Simulation summary

Q: What does hybrid DFT (HSE06) give for Al6 As6 Ga1 N1 (space group Cm) (using the GaAl6NP6 cell parameters)?
A: The theoretical minimum direct band gap is 1.162 eV.

Q: What does hybrid DFT (HSE06) give for Hg1 Se2 Te1 Zn2 (space group Cm) (using the Cd2HgSe2Te cell parameters)?
A: The theoretical minimum direct band gap is 0.713 eV.